{"formula": "Mn3Fe9Co", "sg": "P1", "case": "(021) surface", "xc": "r²SCAN", "surface energy [J/m²]": 2.4}
{"formula": "Hf3Co8In", "sg": "P3m1", "xc": "r²SCAN", "net magnetic moment [μB per atom]": 0.9}
{"formula": "TlCr3O8", "sg": "C2/m", "xc": "HSE06", "net magnetic moment [μB per atom]": 0.0}
{"formula": "Sr8Cr7TeO32", "sg": "P1", "xc": "r²SCAN", "formation energy [eV per atom]": -2.5}
{"formula": "Sr3Ga3Ge2SbO14", "sg": "P321", "case": "Cu_{i}", "xc": "the study of a defect (r2SCAN, against HSE06's band edges)", "defect's formation energy in mid-gap, under the growth that favours it [eV]": 1.63, "mid-gap cost of interstitial Cu from its element [eV]": 1.63}
{"formula": "SrAg6O4", "sg": "Pnna", "xc": "derived from HSE06, and from the study of doping limits (r2SCAN, against HSE06's band edges)", "span between the two doping limits [eV]": 1.64}
{"formula": "BaBiO(BO3)", "sg": "Pnma", "xc": "r2SCAN+rVV10", "formation energy [eV per atom]": -2.5}
{"formula": "Na2TiTe3", "sg": "C2/m", "xc": "r2SCAN+rVV10", "density [g/cm³]": 4.73, "energy above competing phases [meV/atom]": 3, "cohesive energy [eV/atom]": 3.40}
{"formula": "NbPd6Au5", "sg": "Cmmm", "case": "(010) face", "xc": "RPBE", "surface energy [J/m²]": 0.9}
{"formula": "CuC2H4SI", "sg": "P-1", "xc": "r2SCAN+rVV10", "volume [Å³ per atom]": 14}
{"formula": "ordered GeSe0.25S0.75", "sg": "P-1", "case": "Ir_{Ge}", "xc": "the study of a defect in HSE06 (with r2SCAN+rVV10's lattice and size correction)", "defect's donor level by HSE06, below the conduction-band bottom [eV]": 0.91, "defect's acceptor level by HSE06, above the valence-band top [eV]": 0.77, "defect's deepest level by HSE06, from the nearer band edge [eV]": 0.77}
{"formula": "NaGaSe2", "sg": "Pna21", "xc": "r²SCAN", "shear modulus [GPa]": 11, "Young's modulus [GPa]": 28}
{"formula": "Y3Bi2Se", "sg": "P-3m1", "xc": "r2SCAN+rVV10", "shear modulus [GPa]": 41, "Young's modulus [GPa]": 102}
{"formula": "Mo31SiS64", "sg": "P-6m2", "xc": "r2SCAN+rVV10", "formation energy [eV per atom]": -0.9}
{"formula": "TaWB", "sg": "Cm", "xc": "r²SCAN", "volume [Å³ per atom]": 13}
{"formula": "RbSnS4", "sg": "P21/c", "xc": "r2SCAN+rVV10", "bulk modulus [GPa]": 23}